DFT results

formula, case, theory, "nearest-neighbour distance dNN of Ca (neighbour: Te), charge +1 [angstrom]", "off-center distance of the Ca dopant, charge state +1 [angstrom]", "nearest-neighbour distance dNN of Ca (neighbour: Te), charge -1 [angstrom]", "off-center distance of the Ca dopant, charge state -1 [angstrom]"
α-arsenic telluride, "Ca on the As site, 4i Wyckoff site, 3 Te neighbours, mean distance 2.67 Å", r2SCAN+rVV10, 3.14, 0.66, 3.06, 0.84